DFT results

Q: What does r²SCAN+rVV10 give for a substrate-free ZrO2 film 7 cation layers thick, cut parallel to the (001) plane of the monoclinic P21/c crystal (no adsorbates) (remark: not checked against measurements)?
A: The surface stress component parallel to the 5.13 Å lattice vector (positive = tensile) is 2.79 N/m, the τ⊥ (surface stress normal to the 5.13 Å cell edge, tension positive) is 4.37 N/m and the abs. shear surface stress (along the 5.13 Å cell axis) is 0.02 N/m.